Q: What does r2SCAN+rVV10 give for 2H graphite (C)?
A: The net magnetization is 0.00 μB per atom.

Q: What does a learned potential, quasi-harmonic to first order, on a structure that the potential relaxed and DFT didn't give for MgIrZn2 (I4/mmm)?
A: The MLIP-predicted CLTE at T = 300 K, averaged over the three axes is 13.2 ppm/K, the mean linear thermal expansion coefficient from 300 to 1000 K predicted by a machine-learning potential is 13.8 ppm/K, the Grüneisen γ (300 K, ML potential) is 1.88, the constant-volume temperature derivative of pressure at 300 K from a machine-learned force field is 5.08 MPa/K, the α_a(300 K) from a machine-learned interatomic potential is 13.5 ppm/K and the MLIP-predicted axial thermal expansion coefficient α_b at 300 K is 13.5 ppm/K.

Q: What does GGA-PBE give for CaZnGa4 (#187)?
A: The transport spin polarization (negative if minority spins dominate) is 0.0 %.

Q: What does HSE give for Rb2Ti2O5 (#12)?
A: The high-frequency dielectric constant is 3.19, the frequency of the lowest-lying optic mode at the zone centre is 55 cm-1 and the frequency of the highest optical mode at the Γ point (LO–TO splitting included) is 948 cm-1.

Task: estimate the r²SCAN result for ZrIrGe (#189).
Answer: calculated density 11.43 g/cm^3, decomposition energy (negative if stable) 50 meV atom⁻¹, atomization energy per atom 6.48 eV per atom and electronic density of states at the Fermi level N(E_F) 0.12 per eV per atom

Q: What does r²SCAN give for Ra2Pb(BO3)2 (#12)?
A: The heat of formation is -2.58 eV per atom.

Q: What does r2SCAN+rVV10 give for Sr3HfBi5 (#193)?
A: The heat of formation is -0.73 eV per atom.

Task: estimate the r²SCAN result for kononovite (NaMg(SO4)F).
Answer: calculated density 2.95 g/cm^3, decomposition energy (negative if stable) -13 meV atom⁻¹ and atomization energy per atom 4.64 eV per atom